According to DD-PBE0 on HSE06 geometries, a vacancy of O next to a vacancy of O in hexagonal La2O3 in P-3m1 (charge +1, spin 1/2, on the O site with 6 La at a mean 2.73 Å and the O site with 4 La at a mean 2.39 Å, about Cs symmetry, nucleus: La with 6 O at 2.35 to 2.71 Å, with the most spin) (remark: hardly checked against measurements for such a metal; the orbital term is left out, and may be large; the isotropic part lacks core polarization) has an isotropic ¹³⁹La hyperfine coupling a of 216 MHz and an axial ¹³⁹La hyperfine coupling b (A∥ = a + 2b) of 24.2 MHz.